Computed values

## CsK₃Cd₂Hg₂Sb₄ in P2/m, periodic 2/2 multilayer
PBE results
computed band gap E_g: 0.00 eV

## HgAs2 in I4122
PBEsol results
computed band gap E_g: 0.00 eV

## LaScTaNbO₈ in Cm, periodic 2/2 multilayer
HSE06+D3(BJ)-ATM results
computed band gap E_g: 4.38 eV

## Pb₄C₂SnGe in P3m1, periodic 2/2 multilayer
LDA results
computed band gap E_g: 0.00 eV

## Na₂GaAlO₄ in P-3m1
HSE06@PBE results
computed band gap E_g: 2.78 eV

## tin disulfide, nanosheet, bilayer, 0° twist, S atop Sn
HSE06 results
computed band gap E_g: 2.18 eV

## ordered In₀.₅Ga₀.₅S, nanosheet
HSE06+D3(BJ) results
computed band gap E_g: 2.86 eV

## PtSSe, nanosheet, two monolayers in the same orientation, selenium above selenium
LDA results
computed band gap E_g: 0.29 eV

## molybdenum disulfide, nanosheet, bilayer, one layer rotated by 180°, S at the hollow site
HSE06 results
computed band gap E_g: 1.82 eV

## Zr₂CN in P-6m2
PBE results
computed band gap E_g: 0.00 eV

## defect chalcopyrite HgGa2S4 in I-4
HSE06@PBE results
computed band gap E_g: 2.68 eV
experiment: band gap = 2.84 eV (single crystal, photoelectric measurements)

## Rb₂KAuO in P4/mmm
HSE06@PBE results
computed band gap E_g: 1.50 eV

## SnSiCS, sheet, two layers, turned 180°, Sn over S
LAK results
remark: doubtful
computed band gap E_g: 0.00 eV

## Cd₂ZnHgS₂Se₂ in R3m, periodic 1/1 multilayer
PBEsol0 results
computed band gap E_g: 1.46 eV

## AlGaAsP in Pmm2, 4 + 4 superlattice
PBEsol results
computed band gap E_g: 1.22 eV

## TiRuNiAl in P4mm
PBE results
computed band gap E_g: 0.00 eV